alpha-quartz SiO2 (P3221), Tc on Si's site, charge +2, spin 1/2, about C2 symmetry; PBEsol on HSE06 geometries; net spin on all the O atoms: 0.37 electrons; net spin on all the Si atoms: 0.02 electrons; net spin on all the Tc atoms: 0.61 electrons
zinc oxide ZnO, Zn vacancy defect, +1 charge state, S = 3/2, near-C3v symmetry; DD-PBE0 on HSE06 geometries; net spin on all the O atoms: 2.93 electrons; net spin on all the Zn atoms: 0.07 electrons